Computed values

Formula; System; Theory; Remark; Effective coordination number (ECN) in cation layer 7, counting from the face with higher E_vac; Effective coordination number (ECN) in cation layer 8, counting from the face with higher E_vac
slab model of the orthorhombic Pbcn Hf0.5Zr0.5O2 (111) surface (free-standing, 8 cation layers); indices defined for lattice constants 4.9, 5.7, 5.2 Å, hafnium and zirconium occupying alternate planes, nothing adsorbed; r2SCAN+rVV10; "not checked against measurements; it may have no barrier to the lower form; only metastable"; 5.8; 4.9